{"formula": "Pb2SbNbO6", "sg": "No. 38", "xc": "HSE06@PBE", "calculated E_g [eV]": 2.28}
{"formula": "BaAl2HfO6", "sg": "R32", "xc": "HSE", "calculated minimum direct energy gap [eV]": 4.611}
{"formula": "fcc Sn", "case": "-2.4% uniaxial strain along [111]", "xc": "GGA-PBEsol", "density of states within about 0.2 eV of the Fermi energy [states/eV per atom]": 0.528, "avg. Fermi velocity v_F [10⁵ m/s]": 14.96}
{"formula": "YScGaN3", "sg": "No. 156", "case": "on the lattice of YScInN3", "xc": "LDA", "lowest Γ-point phonon frequency excluding acoustic modes (imaginary reported as negative) [cm⁻¹]": 13.49, "direction-averaged optical dielectric constant": 9.997}